{"formula": "HfPt2S2Se4", "sg": "C2/m", "xc": "rVV10", "bulk modulus [GPa]": 40}
{"formula": "TiNb2Ru3(10-10) surface", "sg": "P-3m1", "case": "11.4 Å film", "xc": "HSEsol", "average DOS within approximately ±0.2 eV of the Fermi level [states/eV per atom]": 0.542}
{"formula": "Fe5Co3B4", "sg": "Cm", "case": "Zn_Fe (site 4 of 5), 1 in 15", "xc": "HSE", "average DOS within approximately ±0.4 eV of the Fermi level [states/eV per atom]": 0.276, "spin polarization around the Fermi energy [%]": -13.98, "total magnetic moment per cell [μB]": 50.88, "highest spin moment of any atom [μB]": 3.109}
{"formula": "ZrTa2Al4(101) surface", "sg": "I4/mmm", "case": "8.4 Å film", "xc": "LDA", "calculated band-gap energy [eV]": 0.0}
{"formula": "TaFeAs", "sg": "Pnma", "case": "vanadium replacing Ta, 1 in 8", "xc": "LDA", "remark": "doubtful: it includes the strain energy of another functional's geometry", "substitution energy E_sub [eV]": 0.2}
{"formula": "SrCuBiSe3(010) surface", "sg": "P2_1/m", "case": "8.2 Å film", "xc": "HSE", "calculated band-gap energy [eV]": 1.9}
{"formula": "Sr2Ca6Ir", "sg": "Fm-3m", "case": "Cu_Ir, 1 in 4", "xc": "PET-MAD-S 1.6 (machine-learned potential)", "substitution energy E_sub [eV]": 1.5}
{"formula": "CoNi2Ga6", "sg": "P-3m1", "case": "neutral V_Ni, 36-atom cell, from the pure elements", "xc": "GGA-PBEsol", "defect formation enthalpy ΔH_f [eV]": 1.1}
{"formula": "CoPd2Ni", "sg": "P-6m2", "case": "Fe_Ni, 1 in 9", "xc": "r²SCAN", "average DOS within approximately ±0.4 eV of the Fermi level [states/eV per atom]": 0.984, "spin polarization around the Fermi energy [%]": -71.75, "total magnetic moment per cell [μB]": 34.12, "highest spin moment of any atom [μB]": 3.421}
{"formula": "Sc3Zr2N4(10-11) surface", "sg": "R-3m", "case": "11.0 Å film", "xc": "HSE", "average DOS within approximately ±0.2 eV of the Fermi level [states/eV per atom]": 0.358}
{"formula": "Ba2Au2SnAs", "sg": "P-6m2", "xc": "r²SCAN", "unit-cell parameter a [Å]": 4.641, "lattice parameter c [Å]": 9.621}
{"formula": "In2Ga2B4As5P3", "sg": "P1", "xc": "r²SCAN", "directionally averaged hole effective mass (harmonic mean) [m_0]": 0.212}